DFT results

SevenNet-0 (machine-learned potential) gives Bi₃Ag₄SbO₄S₄ in I4mm a ΔE_f of -0.63 eV atom⁻¹.